DFT (r2SCAN) run on orthorhombic PtCu5Zn6 (Immm, orthorhombic) (remark: doubtful: it relaxed to a cell whose proportions differ from the given one's by over 8%) finished: density of states N(E) averaged over approximately EF ± 0.4 eV = 0.255 states/eV per atom
GFN1-xTB (tight binding) run on monoclinic Ge4Si11C (Cm, monoclinic), neutral Si-site vacancy (site 5 of 11), 32-atom cell finished: density of states N(E) averaged over approximately EF ± 0.4 eV = 0.235 states/eV per atom
DFT (r2SCAN) run on Sr4Pt2Cd6AlGa7 (I-42m) finished: density of states N(E) averaged over approximately EF ± 0.4 eV = 0.424 states/eV per atom
hybrid DFT (HSE06) run on Mg2Pd3Cu3 (Pmmm) finished: density of states N(E) averaged over approximately EF ± 0.4 eV = 0.183 states/eV per atom
DFT-PBEsol run on β-ZrSi, Hf-for-Zr substitution, 1 in 12 finished: density of states N(E) averaged over approximately EF ± 0.4 eV = 0.333 states/eV per atom
hybrid DFT (HSE06) run on orthorhombic Sr2CuO3 (Immm, orthorhombic), Gd-for-Sr substitution, 1 in 10 finished: density of states N(E) averaged over approximately EF ± 0.4 eV = 0.050 states/eV per atom, spin polarization around the Fermi energy = -86.38 %, total magnetic moment per cell = 7 μ_B, largest atomic spin magnetic moment = 6.946 μ_B
DFT-PBEsol run on MgY8S4 (C2/m) (remark: doubtful: it relaxed to a cell whose proportions differ from the given one's by over 8%) finished: density of states N(E) averaged over approximately EF ± 0.4 eV = 0.771 states/eV per atom
r2SCAN+SOC run on tetragonal Au2Zn2In (I4/mmm, tetragonal), neutral Au-on-Zn antisite defect, 25-atom cell finished: density of states N(E) averaged over approximately EF ± 0.4 eV = 0.323 states/eV per atom
DFT (LDA) run on cubic MoNi5 (F-43m, cubic), Ti-for-Mo substitution, 1 in 4 finished: density of states N(E) averaged over approximately EF ± 0.4 eV = 0.950 states/eV per atom
r2SCAN+rVV10 run on triclinic Pt4Pd5In4 (P-1, triclinic), Sn-for-In substitution (site 2 of 2), 1 in 8 finished: density of states N(E) averaged over approximately EF ± 0.4 eV = 0.413 states/eV per atom
TM run on tetragonal Sc3ZrSn2 (P-4m2, tetragonal) finished: density of states N(E) averaged over approximately EF ± 0.4 eV = 0.835 states/eV per atom
vdW-DF2 run on Ba2YHfO6 (Fm-3m), neutral O vacancy, 40-atom cell finished: density of states N(E) averaged over approximately EF ± 0.4 eV = 0.634 states/eV per atom